formula; space group; lab value; theory; result
K2O (potassium oxide); Imma, orthorhombic; -; HSE06 hybrid DFT; total magnetic moment per atom 0.00 Bohr magnetons per atom
CoNTh; P4/nmm, tetragonal; -; r2SCAN meta-GGA; total magnetic moment per atom 0.00 Bohr magnetons per atom
ferruccite (sodium tetrafluoroborate); -; density = 2.47 g/cm³ (293.15 K); PBE0; "computed direct gap Eg^dir 11.26 eV; calculated density 2.47 g cm⁻³; E_compound − E_competing phases -192 meV/atom"
NaCl3; Pc; -; r2SCAN meta-GGA; average volume per atom 27.8 Å³/atom
CeF6Rb3; Fm-3m, cubic; -; r2SCAN meta-GGA; total magnetic moment per atom 0.10 Bohr magnetons per atom
CNRe; P63mc, hexagonal; -; HSE06 hybrid DFT; computed Eg 1.09 eV
Ba7Mn16P16; P4/mmm, tetragonal; -; r2SCAN meta-GGA; "maximum atomic magnetic moment μ_max 3.72 μB; magnetization 0.00 T; ferromagnetic stabilization energy relative to the lowest competing magnetic order -478 meV per magnetic atom"
Al3Rh4Sc; I4/mmm, tetragonal; -; r2SCAN meta-GGA; total magnetic moment per atom 0.00 Bohr magnetons per atom
CsO2Tl; P63/mmc, hexagonal; -; r²SCAN+rVV10; computed Eg 1.46 eV
NaO6SbSrZr; F-43m, cubic; -; HSE06 hybrid DFT; computed Eg 5.48 eV
RbLiMnO2; Amm2; -; G0W0 from HSE06; "smallest same-spin direct gap from G0W0 on top of HSE06 3.05 eV; splitting between majority- and minority-spin conduction band edges in HSE06-based G0W0 0.00 eV; HSE06+G0W0 band gap 2.78 eV; energy separation between spin-up and spin-down valence band maxima from one-shot GW on HSE06 0.00 eV"
NaY2InSe4; P2/c; -; r²SCAN+rVV10; formation energy from the elements -1.73 eV atom⁻¹